First-principles data

We ran detailed balance with unit sticking on optB88-vdW//rev-vdW-DF2 on SiO/W(110) (remark: the same calculation in rev-vdW-DF2 missed its lab check on binding energies) and found that its log10 of the rate constant for desorption in s⁻¹ at 200 °C is -18.0, its log10 of the rate constant for desorption in s⁻¹ at 300 °C is -12.0 and its log10 of the rate constant for desorption in s⁻¹ at 400 °C is -7.8. We ran detailed balance with unit sticking on r2SCAN+rVV10//rev-vdW-DF2 on PtF5 adsorbed on Si-terminated PtSi(011) (axes b < a < c) (remark: the same calculation in rev-vdW-DF2 missed its lab check on binding energies; some starts fell apart, so it may be short-lived) and found that its log10 of the rate constant for desorption in s⁻¹ at 200 °C is -57.3, its log10 of the rate constant for desorption in s⁻¹ at 300 °C is -44.4 and its log10 of the rate constant for desorption in s⁻¹ at 400 °C is -35.3. When C2H4 on the Si-terminated C49-TiSi2(021) surface (a < c < b) is calculated with detailed balance with unit sticking on RPBE//rev-vdW-DF2 (remark: the same calculation in rev-vdW-DF2 missed its lab check on binding energies), the log10 of the rate constant for desorption in s⁻¹ at 200 °C is 11.9, the log10 of the rate constant for desorption in s⁻¹ at 300 °C is 12.7 and the log10 of the rate constant for desorption in s⁻¹ at 400 °C is 13.3. We ran detailed balance with unit sticking on r2SCAN+rVV10//rev-vdW-DF2 on SiH2Cl2 adsorbed on the Si-terminated Mo5Si3(110) surface (remark: the same calculation in rev-vdW-DF2 missed its lab check on binding energies) and found that its log10 of the rate constant for desorption in s⁻¹ at 200 °C is 1.0, its log10 of the rate constant for desorption in s⁻¹ at 300 °C is 3.7 and its log10 of the rate constant for desorption in s⁻¹ at 400 °C is 5.6.